compound  space group  case  theory  remark  result  measured
Pb₄SnSe₂Te₃ (100)  Imm2  8.9 Å film  r²SCAN+rVV10  -  EA 3.8 eV  -
AgAlS₂  P3m1  Sb atom occupying an Al lattice site (SbAl), 1 in 9  HSE06  -  calculated widest band gap in the vicinity of the Fermi level 1.820 eV; calculated energy of the lowest unoccupied state relative to the highest occupied state 1.820 eV  undoped AgAlS2 (chalcopyrite, I-42d): band gap 3.13 eV
Ba₂TiMoO₆  I4/mmm  neutral vacancy on the Ba sublattice (VBa), 30-atom cell  HSE06  -  electronic density of states near the Fermi level (within about 0.4 eV) 0.255 states/eV per atom  -
SrRhSn (100)  P4/nmm  6.7 Å film  PBEsol  -  calculated Eg 0.0 eV  -
1T-VSe2  P-3m1  S substituting for Se, 1 in 18  r²SCAN+D3(BJ)-ATM  doubtful: the cells may differ in a second way, such as a distortion that only some of them made, so their differences needn't come from the stated change  electronic density of states near the Fermi level (within about 0.4 eV) 0.466 states/eV per atom; spin polarization near EF 70.65 %; net spin magnetic moment per cell 9.796 μB; maximum site-projected spin moment 1.329 μB  -
half-Heusler TiPtGe  F-43m  Br substituting for Ge, 1 in 8  SCAN+rVV10  doubtful  net spin magnetic moment per cell 0.499 μB; maximum site-projected spin moment 0.055 μB  -
Fe8Co  I4/mmm  -  MEAM (force field)  -  average volume per atom 12 Å^3/atom  -
GdPdSb  -  slab cut parallel to the (10-10) plane, about 8 Å thick, with Pt for the outermost Pd  HSE03  -  E_vac − EF 4.4 eV  -
Ca₇Mg₂N₆  C2/m  O atom occupying a N lattice site (ON) (5-fold site), 1 in 12  r²SCAN+D4  -  calculated widest band gap in the vicinity of the Fermi level 0.992 eV; calculated energy of the lowest unoccupied state relative to the highest occupied state 0.134 eV  -
TiPt₂S₂Se₄  P-3m1  neutral antisite Se on the S sublattice (SeS), 36-atom cell, from the pure elements  PET-OMat-S (machine-learned potential)  doubtful: it includes the strain energy of another functional's geometry  defect formation energy 0.2 eV  -
AgCuAl₄ (11-20)  P3m1  4.2 Å film  HISS  doubtful: it includes the strain energy of another functional's geometry  surface energy 1.1 J m-2  -
NpPd₂Ge₂ (100)  I4/mmm  4.1 Å film  LDA  -  E_vac − EF 4.5 eV  -
MgAl2SnAs4  I-42m  -  PBEsol  -  K0 61 GPa  -
Ta (0001)  P6₃/mmc  9.3 Å film  MS0  -  E_vac − EF 3.3 eV  Ta (Im-3m): work function 4.2 eV (approximate value)
ordered ZnS₀.₂₅Te₀.₇₅ (100)  I-42m  5.9 Å film  r2SCAN  -  calculated lowest direct band-gap energy E_dir 1.620 eV  -
Pt2TiPdSiGe  P4mm  -  PBEsol  -  calculated Eg 0.0 eV  -
WAs₂ (010)  Cmc2₁  17.6 Å film  r2SCAN  -  electronic density of states near the Fermi level (within about 0.2 eV) 0.290 states/eV per atom  -
ordered Ga₀.₇₅Al₀.₂₅Sb  C222₁  neutral vacancy on the Ga sublattice (VGa) (site 2 of 2), 32-atom cell  HSE06  -  calculated widest band gap in the vicinity of the Fermi level 0.575 eV; calculated energy of the lowest unoccupied state relative to the highest occupied state 0.000 eV  -
AgBi₂F₈  C2/m  -  AM05  doubtful: the average over energy may be far from the value at the Fermi level itself, and can even change the other way  electronic density of states near the Fermi level (within about 0.4 eV) 0.340 states/eV per atom  -
FePtNi₂  I4/mmm  neutral antisite Fe on the Ni sublattice (FeNi), 32-atom cell  HSE06  -  electronic density of states near the Fermi level (within about 0.4 eV) 0.288 states/eV per atom; spin polarization near EF -31.86 %; net spin magnetic moment per cell 46.03 μB; maximum site-projected spin moment 3.531 μB  -
VNi2Ge  P21/m  -  PBEsol  -  K0 199 GPa  -
Fe₄Pd₂Pt₃  Fmm2  -  PBEsol  -  electronic density of states near the Fermi level (within about 0.4 eV) 0.992 states/eV per atom; spin polarization near EF -44.32 %; maximum site-projected spin moment 2.917 μB  -
Co₃PdNi  Cmcm  -  r²SCAN+rVV10  -  calculated Eg 0.0 eV  -
Sc₃CF₃  R-3  -  HSE06+D3(BJ)  -  calculated Eg 0.0 eV  -
InBiO2  R-3m  -  PBEsol  -  electronic density of states near the Fermi level (within about 0.2 eV) 0.151 states/eV per atom; avg. Fermi velocity vF 12.29 10⁵ m/s  -
ordered Hg₀.₅Zn₀.₅C₂N₂S₂  P1  As atom occupying a S lattice site (AsS), 1 in 8  r²SCAN+D3(BJ)-ATM  doubtful: it relaxed to a cell whose proportions differ from the given one's by over 8%  energy of substitution 1.6 eV  -
Au₃Cu₂Ge  P4/mmm  -  r2SCAN  -  average volume per atom 16 Å^3/atom  -
Rb₄Cd₂PbSn  Amm2  -  PBEsol  -  ΔHf -0.2 eV atom⁻¹  -
Sr₂Pt₄Si₃  C2  neutral vacancy on the Pt sublattice (VPt) (4-fold site), 36-atom cell  r2SCAN  -  average outward breathing displacement of the defect's nearest neighbours -0.012 Å  -
Cs₂FeF₆ (11-20)  P-3m1  6.1 Å film  HSE06  -  ionization potential 7.6 eV  -
Ti₃Nb₃GeSi₂  P-62m  -  r2SCAN  -  elastic tensor component C33 250.4 GPa; elastic tensor component C44 105.5 GPa; Hill-averaged Poisson ratio 0.279; polycrystalline longitudinal elastic wave velocity vl 6.820 km/s; polycrystalline transverse sound velocity 3.775 km/s; Debye temperature from elastic constants 496.4 K  -
AgIn₄ (110)  I4/mmm  4.6 Å film  PBEsol  doubtful  electronic density of states near the Fermi level (within about 0.2 eV) 0.547 states/eV per atom  -